First-principles data

Within GGA-PBE, the tungsten vanadium germanide WVGe2 (Pmm2) is found to have a D(E) averaged from about 0.2 eV below to about 0.2 eV above EF of 0.743 states/eV per atom and a mean Fermi speed of 3.516 10⁵ m/s.

Within WC, CoV2S2Se2 (Cm) (under biaxial strain of +1% in the (001) plane, other dimensions fixed) is found to have a D(E) averaged from about 0.2 eV below to about 0.2 eV above EF of 0.684 states/eV per atom.

zinc silicon nitride (P-6m2) was studied in GGA-PBE, where its D(E) averaged from about 0.2 eV below to about 0.2 eV above EF equals 0.383 states/eV per atom.

HfVN2 (P-6m2) was studied in GGA-PBE, where its D(E) averaged from about 0.2 eV below to about 0.2 eV above EF equals 0.612 states/eV per atom and its mean Fermi speed equals 3.858 10⁵ m/s.

Within MS2, fcc Ir (Fm-3m) (at 10 GPa) is found to have a D(E) averaged from about 0.2 eV below to about 0.2 eV above EF of 0.829 states/eV per atom and a mean Fermi speed of 8.450 10⁵ m/s.

the tungsten titanium silicide WTiSi2 (Pmc21) ((001) plane strained biaxially by +3%) was studied in GGA-PBEsol, where its D(E) averaged from about 0.2 eV below to about 0.2 eV above EF equals 0.700 states/eV per atom, its energy relative to the unstrained structure equals 25.51 meV/atom and its mean in-plane normal stress in the tension-positive convention equals 9.514 GPa.

the gold antimonide Au5Sb (R32) was studied in GGA-PBE, where its D(E) averaged from about 0.2 eV below to about 0.2 eV above EF equals 0.274 states/eV per atom.

tantalum phosphide (P-6m2) was studied in GGA-PBEsol, where its D(E) averaged from about 0.2 eV below to about 0.2 eV above EF equals 0.152 states/eV per atom and its mean Fermi speed equals 4.017 10⁵ m/s.

In (Im-3m) was studied in GGA-PBEsol, where its D(E) averaged from about 0.2 eV below to about 0.2 eV above EF equals 0.466 states/eV per atom, its mean Fermi speed equals 14.96 10⁵ m/s, its single-crystal elastic constant C11 equals 41.32 GPa, its single-crystal elastic constant C12 equals 43.95 GPa and its single-crystal elastic constant C44 equals 11.37 GPa.

Within GGA-PBEsol, intermetallic MnFeCo3Ni3 (P-4m2) is found to have a D(E) averaged from about 0.2 eV below to about 0.2 eV above EF of 1.163 states/eV per atom and a maximum atom-resolved spin moment of 2.753 Bohr magnetons.

TaWCr2N2 (P4mm) was studied in LDA (remark: doubtful), where its D(E) averaged from about 0.2 eV below to about 0.2 eV above EF equals 0.400 states/eV per atom.

intermetallic PdPb2 (I4/mcm) ((001) plane strained biaxially by +1%) was studied in GGA-PBE, where its D(E) averaged from about 0.2 eV below to about 0.2 eV above EF equals 0.514 states/eV per atom, its energy relative to the unstrained structure equals 1.509 meV/atom and its mean in-plane normal stress in the tension-positive convention equals 1.002 GPa.